α-Al2O3 [R-3c], Cl on the O site next to Zn on the Al site (Cl_{O}–Zn_{Al}), charge +1, spin 1/2, about C1 symmetry, nucleus: Zn with 3 O at 1.84 to 1.90 Å and 1 Cl at 2.41 Å, part of the defect, 2.77 Å from the atom with the most spin by DD-PBE0 on HSE06 geometries (remark: the isotropic part lacks core polarization) -> isotropic hyperfine coupling constant of ⁶⁷Zn -3.13 MHz, Zn-67 anisotropic HFCC A_dip (A∥ = A_iso + 2A_dip) 0.55 MHz
beta-Ga2O3, Ge on the Ga site next to Zn on the Ga site (Ge_{Ga}–Zn_{Ga}), charge +1, spin 1/2, on the Ga site with 4 O at a mean 1.84 Å and the Ga site with 4 O at a mean 1.84 Å, about C1 symmetry, nucleus: Zn with 4 O at 1.87 to 2.01 Å, part of the defect, 2.01 Å from the atom with the most spin by HSE (remark: the isotropic part lacks core polarization) -> isotropic hyperfine coupling constant of ⁶⁷Zn -12.4 MHz, Zn-67 anisotropic HFCC A_dip (A∥ = A_iso + 2A_dip) -1.30 MHz
wurtzite AlN, Ti on the Al site next to Zn on the Al site (Ti_{Al}–Zn_{Al}), charge +1, spin 1/2, about Cs symmetry, nucleus: Zn with 4 N at 1.95 to 2.21 Å, part of the defect, 2.21 Å from the atom with the most spin by DD-PBE0 on HSE06 geometries (remark: the isotropic part lacks core polarization) -> isotropic hyperfine coupling constant of ⁶⁷Zn -57.0 MHz, Zn-67 anisotropic HFCC A_dip (A∥ = A_iso + 2A_dip) 8.86 MHz
zinc-blende Si0.5Ge0.5 [F-43m], Zn on the Si site (Zn_{Si}), an ordered alloy, charge -1, spin 1/2, about Cs symmetry, nucleus: Zn with 4 Ge at 2.38 to 2.50 Å, part of the defect, 2.5 Å from the atom with the most spin by HSE (remark: probably depends on the cell's size; the isotropic part lacks core polarization) -> isotropic hyperfine coupling constant of ⁶⁷Zn -12.0 MHz, Zn-67 anisotropic HFCC A_dip (A∥ = A_iso + 2A_dip) 7.79 MHz
Si-I, Zn at a substitutional site next to an interstitial Co atom (Zn_{Si}–Co_{i}), charge -1, spin 1, about C3v symmetry, nucleus: Zn with 4 Si at 2.30 to 2.43 Å and 1 Co at 2.40 Å, part of the defect, 2.4 Å from the atom with the most spin by PBEsol on HSE06 geometries (remark: the isotropic part lacks core polarization) -> isotropic hyperfine coupling constant of ⁶⁷Zn -4.90 MHz, Zn-67 anisotropic HFCC A_dip (A∥ = A_iso + 2A_dip) -2.63 MHz
B4 ZnO, Ag on the Zn site next to Na on the Zn site (Ag_{Zn}–Na_{Zn}), charge -1, spin 1/2, about Cs symmetry, nucleus: Zn with 4 O at 1.92 to 1.97 Å, 3.27 Å from the atom with the most spin, mean of 2 alike by HSE (remark: sensitive to the k-mesh; the isotropic part lacks core polarization) -> isotropic hyperfine coupling constant of ⁶⁷Zn -7.13 MHz, Zn-67 anisotropic HFCC A_dip (A∥ = A_iso + 2A_dip) -0.72 MHz